Relaxed structures from a DFT study of atomic H adsorbed on Al/Rh-terminated RhAl(110) precovered with 13.8 H per nm²

They can include metastable forms and reference structures, such as a clean host or a free molecule. Learned potentials proposed many of the starting structures, and made any amorphous part.

A slab (Al32H15Rh32), relaxed in rev-vdW-DF2 with the first 32 atoms held:
79
Lattice="10.3569 0 0 -3.4523 9.7646 0 0 0 20" pbc="T T F"
Rh 0.863 1.221 6
Al 3.452 1.221 6
Rh 6.042 1.221 6
Al 8.631 1.221 6
Al 0 3.662 6
Rh 2.589 3.662 6
Al 5.178 3.662 6
Rh 7.768 3.662 6
Rh -0.863 6.103 6
Al 1.726 6.103 6
Rh 4.315 6.103 6
Al 6.905 6.103 6
Al -1.726 8.544 6
Rh 0.863 8.544 6
Al 3.452 8.544 6
Rh 6.042 8.544 6
Al 0 0 8.114
Rh 2.589 0 8.114
Al 5.178 0 8.114
Rh 7.768 0 8.114
Rh -0.863 2.441 8.114
Al 1.726 2.441 8.114
Rh 4.315 2.441 8.114
Al 6.905 2.441 8.114
Al -1.726 4.882 8.114
Rh 0.863 4.882 8.114
Al 3.452 4.882 8.114
Rh 6.042 4.882 8.114
Rh -2.589 7.324 8.114
Al 0 7.324 8.114
Rh 2.589 7.324 8.114
Al 5.179 7.324 8.114
Rh 0.835 1.243 10.201
Al 3.437 1.197 10.208
Rh 6.043 1.216 10.239
Al 8.641 1.232 10.212
Al 5.169 3.639 10.214
Al 0.015 3.682 10.209
Rh 2.595 3.658 10.232
Rh 7.772 3.658 10.239
Rh -0.86 6.102 10.235
Al 1.741 6.118 10.211
Rh 4.322 6.1 10.236
Al 6.9 6.087 10.218
Al -1.735 8.53 10.21
Rh 0.878 8.536 10.218
Rh 6.052 8.543 10.244
Al 3.47 8.559 10.216
Rh -0.898 9.67 12.241
Rh 7.831 0.071 12.319
Al 1.735 2.41 12.331
Rh 4.262 2.351 12.321
Al 6.91 2.43 12.348
Rh -0.794 2.502 12.317
Rh 5.993 4.8 12.324
Al -1.71 4.874 12.35
Al 3.456 4.87 12.343
Rh 0.925 4.951 12.308
Rh 7.729 7.239 12.334
Rh 2.642 7.394 12.329
Al 0.045 0.001 12.37
Al -0.001 7.338 12.371
Al 5.185 7.325 12.351
Al 1.706 9.744 12.357
H 1.658 0.174 13.614
H 7.075 0.821 13.569
H 4.952 1.556 13.576
H 0.151 2.009 13.566
H 3.291 2.793 13.565
H 8.816 3.249 13.572
H 6.738 4.049 13.575
H 1.876 4.5 13.564
H 5.035 5.255 13.573
H 0.149 5.659 13.564
H -1.88 6.513 13.591
H 3.584 6.963 13.594
H 6.764 7.692 13.579
H 1.816 8.079 13.573
H 5.333 9.383 13.572

A slab (Al32H15Rh32), relaxed in rev-vdW-DF2 with the first 32 atoms held:
79
Lattice="10.3569 0 0 -3.4523 9.7646 0 0 0 20" pbc="T T F"
Rh 0.863 1.221 6
Al 3.452 1.221 6
Rh 6.042 1.221 6
Al 8.631 1.221 6
Al 0 3.662 6
Rh 2.589 3.662 6
Al 5.178 3.662 6
Rh 7.768 3.662 6
Rh -0.863 6.103 6
Al 1.726 6.103 6
Rh 4.315 6.103 6
Al 6.905 6.103 6
Al -1.726 8.544 6
Rh 0.863 8.544 6
Al 3.452 8.544 6
Rh 6.042 8.544 6
Al 0 0 8.114
Rh 2.589 0 8.114
Al 5.178 0 8.114
Rh 7.768 0 8.114
Rh -0.863 2.441 8.114
Al 1.726 2.441 8.114
Rh 4.315 2.441 8.114
Al 6.905 2.441 8.114
Al -1.726 4.882 8.114
Rh 0.863 4.882 8.114
Al 3.452 4.882 8.114
Rh 6.042 4.882 8.114
Rh -2.589 7.324 8.114
Al 0 7.324 8.114
Rh 2.589 7.324 8.114
Al 5.179 7.324 8.114
Rh 0.835 1.243 10.201
Al 3.437 1.196 10.208
Rh 6.044 1.216 10.239
Al 8.641 1.232 10.212
Al 5.169 3.638 10.214
Al 0.015 3.682 10.209
Rh 2.595 3.658 10.232
Rh 7.772 3.658 10.239
Rh -0.86 6.102 10.235
Al 1.741 6.118 10.21
Rh 4.323 6.1 10.236
Al 6.9 6.087 10.218
Al -1.735 8.53 10.211
Rh 0.878 8.536 10.218
Rh 6.052 8.543 10.244
Al 3.471 8.559 10.216
Rh -0.899 9.67 12.24
Rh 7.831 0.071 12.319
Al 1.734 2.411 12.329
Rh 4.262 2.35 12.32
Al 6.91 2.43 12.348
Rh -0.794 2.502 12.317
Rh 5.993 4.798 12.324
Al -1.71 4.874 12.35
Al 3.456 4.87 12.343
Rh 0.926 4.951 12.308
Rh 7.729 7.237 12.334
Rh 2.641 7.394 12.328
Al 0.044 0.002 12.369
Al -0.001 7.337 12.371
Al 5.185 7.325 12.351
Al 1.706 9.744 12.357
H 1.652 0.176 13.61
H 7.076 0.823 13.569
H 4.95 1.554 13.575
H 0.15 2.007 13.566
H 3.288 2.791 13.563
H 8.817 3.251 13.572
H 6.736 4.045 13.575
H 1.876 4.498 13.564
H 5.031 5.251 13.572
H 0.148 5.657 13.563
H -1.88 6.508 13.589
H 3.584 6.963 13.594
H 6.76 7.688 13.578
H 1.813 8.08 13.572
H 5.334 9.381 13.571

A slab (Al32H15Rh32), relaxed in rev-vdW-DF2 with the first 32 atoms held:
79
Lattice="10.3569 0 0 -3.4523 9.7646 0 0 0 20" pbc="T T F"
Rh 0.863 1.221 6
Al 3.452 1.221 6
Rh 6.042 1.221 6
Al 8.631 1.221 6
Al 0 3.662 6
Rh 2.589 3.662 6
Al 5.178 3.662 6
Rh 7.768 3.662 6
Rh -0.863 6.103 6
Al 1.726 6.103 6
Rh 4.315 6.103 6
Al 6.905 6.103 6
Al -1.726 8.544 6
Rh 0.863 8.544 6
Al 3.452 8.544 6
Rh 6.042 8.544 6
Al 0 0 8.114
Rh 2.589 0 8.114
Al 5.178 0 8.114
Rh 7.768 0 8.114
Rh -0.863 2.441 8.114
Al 1.726 2.441 8.114
Rh 4.315 2.441 8.114
Al 6.905 2.441 8.114
Al -1.726 4.882 8.114
Rh 0.863 4.882 8.114
Al 3.452 4.882 8.114
Rh 6.042 4.882 8.114
Rh -2.589 7.324 8.114
Al 0 7.324 8.114
Rh 2.589 7.324 8.114
Al 5.179 7.324 8.114
Rh 0.848 1.226 10.244
Al 3.438 1.234 10.215
Rh 6.03 1.222 10.233
Al 8.616 1.21 10.218
Al -0.009 3.666 10.215
Rh 2.58 3.675 10.246
Al 5.173 3.663 10.213
Rh 7.76 3.661 10.236
Rh -0.865 6.11 10.236
Al 1.728 6.115 10.222
Rh 4.329 6.092 10.209
Al 6.909 6.103 10.203
Al 3.452 8.54 10.211
Rh 6.056 8.536 10.208
Al -1.727 8.554 10.212
Rh 0.857 8.555 10.233
Rh 2.574 0.015 12.333
Al 5.117 0.044 12.325
Rh 9.462 2.442 12.327
Rh 4.313 2.471 12.334
Rh 0.833 4.887 12.33
Rh 6.035 4.905 12.312
Al 8.611 4.897 12.35
Rh 2.573 7.329 12.316
Al 5.176 7.325 12.299
Rh 7.759 7.345 12.31
Rh 4.293 9.755 12.315
Al 1.712 2.449 12.358
Al 6.89 2.44 12.365
Al 3.442 4.926 12.374
Al -0.003 7.337 12.367
Al 6.859 9.759 12.369
H 2.958 8.891 13.285
H 1.752 0.6 13.613
H -0.018 1.875 13.58
H 5.216 1.867 13.57
H 8.594 2.971 13.598
H 3.525 3.109 13.61
H 1.634 4.21 13.581
H 6.906 4.347 13.577
H 0.001 5.469 13.602
H 5.207 5.535 13.57
H 3.153 6.537 13.639
H -1.751 6.754 13.575
H 6.916 7.946 13.571
H 0.001 9.143 13.568
H 5.213 9.429 13.637

A slab (Al32H15Rh32), relaxed in rev-vdW-DF2 with the first 32 atoms held:
79
Lattice="10.3569 0 0 -3.4523 9.7646 0 0 0 20" pbc="T T F"
Rh 0.863 1.221 6
Al 3.452 1.221 6
Rh 6.042 1.221 6
Al 8.631 1.221 6
Al 0 3.662 6
Rh 2.589 3.662 6
Al 5.178 3.662 6
Rh 7.768 3.662 6
Rh -0.863 6.103 6
Al 1.726 6.103 6
Rh 4.315 6.103 6
Al 6.905 6.103 6
Al -1.726 8.544 6
Rh 0.863 8.544 6
Al 3.452 8.544 6
Rh 6.042 8.544 6
Al 0 0 8.114
Rh 2.589 0 8.114
Al 5.178 0 8.114
Rh 7.768 0 8.114
Rh -0.863 2.441 8.114
Al 1.726 2.441 8.114
Rh 4.315 2.441 8.114
Al 6.905 2.441 8.114
Al -1.726 4.882 8.114
Rh 0.863 4.882 8.114
Al 3.452 4.882 8.114
Rh 6.042 4.882 8.114
Rh -2.589 7.324 8.114
Al 0 7.324 8.114
Rh 2.589 7.324 8.114
Al 5.179 7.324 8.114
Rh 0.873 1.207 10.246
Al 3.463 1.218 10.215
Rh 6.049 1.222 10.236
Al 8.635 1.217 10.214
Al 0.013 3.646 10.215
Rh 2.604 3.656 10.244
Al 5.194 3.674 10.217
Rh 7.779 3.661 10.234
Rh -0.857 6.092 10.232
Al 1.725 6.091 10.212
Rh 4.301 6.111 10.207
Al 6.907 6.109 10.211
Al -1.727 8.534 10.223
Rh 0.865 8.536 10.236
Al 3.446 8.542 10.202
Rh 6.028 8.555 10.209
Rh 2.627 0.005 12.331
Rh 9.489 2.402 12.335
Rh 4.354 2.45 12.326
Al -1.665 4.839 12.324
Rh 0.873 4.857 12.333
Rh 6.068 4.899 12.315
Rh -2.567 7.326 12.314
Rh 2.591 7.292 12.31
Al 5.18 7.321 12.298
Al 1.745 9.749 12.349
Rh 4.314 9.732 12.312
Al 1.741 2.434 12.358
Al 6.92 2.442 12.364
Al 3.498 4.888 12.368
Al 0.001 7.31 12.368
Al 6.915 9.722 12.374
H 7.401 5.758 13.283
H 6.883 0.507 13.577
H 1.837 0.7 13.58
H -0.096 1.737 13.609
H 5.238 1.942 13.596
H 3.49 3.034 13.579
H 8.584 3.002 13.572
H 1.676 4.249 13.614
H 5.158 5.238 13.639
H -0.013 5.488 13.567
H 3.423 6.678 13.571
H 1.731 7.865 13.574
H 7.221 8.13 13.638
H 5.131 9.08 13.567
H 0.02 9.202 13.601

A slab (Al32H15Rh32), relaxed in rev-vdW-DF2 with the first 32 atoms held:
79
Lattice="10.3569 0 0 -3.4523 9.7646 0 0 0 20" pbc="T T F"
Rh 0.863 1.221 6
Al 3.452 1.221 6
Rh 6.042 1.221 6
Al 8.631 1.221 6
Al 0 3.662 6
Rh 2.589 3.662 6
Al 5.178 3.662 6
Rh 7.768 3.662 6
Rh -0.863 6.103 6
Al 1.726 6.103 6
Rh 4.315 6.103 6
Al 6.905 6.103 6
Al -1.726 8.544 6
Rh 0.863 8.544 6
Al 3.452 8.544 6
Rh 6.042 8.544 6
Al 0 0 8.114
Rh 2.589 0 8.114
Al 5.178 0 8.114
Rh 7.768 0 8.114
Rh -0.863 2.441 8.114
Al 1.726 2.441 8.114
Rh 4.315 2.441 8.114
Al 6.905 2.441 8.114
Al -1.726 4.882 8.114
Rh 0.863 4.882 8.114
Al 3.452 4.882 8.114
Rh 6.042 4.882 8.114
Rh -2.589 7.324 8.114
Al 0 7.324 8.114
Rh 2.589 7.324 8.114
Al 5.179 7.324 8.114
Rh 0.882 1.204 10.214
Al 3.454 1.206 10.21
Rh 6.048 1.226 10.238
Al 8.647 1.242 10.204
Al 5.166 3.65 10.206
Al 0.019 3.676 10.216
Rh 7.784 3.658 10.212
Al 1.728 6.11 10.229
Rh 4.279 6.126 10.205
Al 6.882 6.088 10.205
Al -1.738 8.519 10.214
Rh 0.864 8.538 10.244
Rh 6.044 8.548 10.237
Al 3.465 8.569 10.207
Rh 2.586 3.668 10.252
Rh -0.859 6.091 10.259
Rh 5.989 4.794 12.241
Al 5.186 0.001 12.348
Rh 7.825 0.091 12.304
Al 1.741 2.426 12.314
Rh 4.278 2.361 12.325
Rh -0.799 2.514 12.323
Al 8.518 4.865 12.343
Al 5.187 7.306 12.33
Rh 7.706 7.25 12.325
Rh 2.664 7.402 12.318
Rh -0.917 9.698 12.323
Al 0 0.024 12.358
Al 6.907 2.473 12.397
Al 3.494 4.884 12.378
Rh 0.936 4.972 12.411
Al -0.028 7.332 12.351
H -0.502 3.912 13.304
H 1.608 0.42 13.58
H 7.089 0.817 13.573
H 5.039 1.637 13.58
H 3.309 2.807 13.567
H 1.964 4.564 13.626
H 5.107 5.046 13.627
H 0.387 5.972 13.612
H -1.894 6.486 13.564
H 3.637 6.94 13.561
H 6.742 7.684 13.577
H 1.954 8.207 13.567
H -0.157 8.956 13.573
H 5.293 9.336 13.552
H -0.155 1.841 13.662
